Calculated properties

ZrMoGe4 [F222]
functional: r2SCAN meta-GGA
calculated energy gap: 0.0 eV

Os2Au5Si [Pbam]
functional: r2SCAN meta-GGA
formation energy per atom: 0.3 eV per atom

Ga2ZnIr2Co2Ru [P4mm]
functional: BEEF-vdW
DOS within ~0.2 eV of E_F: 0.424 states/eV per atom
spin polarization near the Fermi level: 22.70 %
maximum site-projected spin moment: 1.615 μB

ZnCu2SiSe4 [Pmn2_1]
functional: rVV10
formation energy per atom: -0.4 eV per atom

Ba3Mg4La [P4/mmm]
functional: DFT (PBEsol)
DOS within ~0.2 eV of E_F: 0.889 states/eV per atom

Sn3TaS2Se6 [P2/m]
functional: DFT-LDA
DOS within ~0.4 eV of E_F: 0.264 states/eV per atom

Sn2Pd6Sc [P-62m]
functional: HSE06 hybrid DFT
DOS within ~0.2 eV of E_F: 0.188 states/eV per atom

TaPt2 [Fd-3m]
functional: r2SCAN meta-GGA
remark: doubtful
longitudinal sound velocity v_l (polycrystalline): 4.805 km s⁻¹
speed of sound (shear waves, polycrystal): 2.556 km s⁻¹
Debye temperature from elastic constants: 334.5 K